Calculated properties

Formula & Case & Method & Work function [eV] & lab value \\
\hline
C49 ZrSi₂ & (010) slab & r²SCAN & 4.21 & ZrSi2 (Cmcm): work function = 3.8 eV (298 K) \\